First-principles data

DFT (r2SCAN) predicts that CaMgIn5 (space group P4/mmm) has an In 5s orbital occupancy per atom of 1.4, an In 5s-band center vs. E_F (occupied states) of -5.15 eV, an In 5p orbital occupancy per atom of 2.2 and an In 5p-band center vs. E_F (occupied states) of -2.72 eV.
r2SCAN+rVV10 gives BaSrOTe (space group Cmcm) a V_zz at the Te nucleus of 6.69 ×10²¹ V/m² and a (V_xx − V_yy)/V_zz at the Te site of 0.99.